adsorbed O2 on bare Cu(111), coverage 1.14 per nm², intact by r²SCAN+rVV10 → shortest bond from adsorbate O to surface Cu 1.91 Å, largest change in O–O bond distance upon adsorption 0.296 Å